Computed values

| formula | case | theory | remark | charge state stable for all Fermi levels in the Si band gap [e] |
|---|---|---|---|---|
| interstitial O atom near the interface of a SiO₂ layer on Si(111) | 2.9 Å into the amorphous SiO2 from interface 1, bonded to 1 O + 1 Si at charge 0, bonded to 2 Si at charge -2 | DFT (r2SCAN) | one site in one model; shallow levels aren't counted; includes a wider rearrangement of the stack | -2 |
| O interstitial near the interfaces of ZrO₂ on SiO₂ on Si(001) | 0.9 Å into the amorphous SiO2 from interface 1, the upper (001) face of Si against SiO2, bonded to 2 Si at charge +1, bonded to 2 Si at charge -2 | HISS | one site in one model; shallow levels aren't counted; the defect moves or rebonds away from this site; its depth differs with its charge | -2 |
| a Si dangling bond (backed by three Si) with added F near the interface of HfSiO4 on Si(001) | 0.7 Å into the Si from interface 1, the upper (001) face of Si against HfSiO4 | hybrid DFT (HSE06) | one site in one model; shallow levels aren't counted; a lower structure may be missing | 0.00 |
| Si on Hf's site near the interface of HfO2 on Si(001) | 6.2 Å into the amorphous HfO2 from interface 2, the lower (001) face of Si against HfO2, at a site bonded to 6 O | TASK | one site in one model; shallow levels aren't counted; includes a wider rearrangement of the stack | 0.00 |